Simulation summary

compound, space group, system, method, ΔEf [eV]
Ag3Rb2CsAs2, "R-3m, rhombohedral", "neutral vacant Rb site (VRb), relative to the pure elements, supercell of 32 atoms", DFT-r2SCAN, 2.15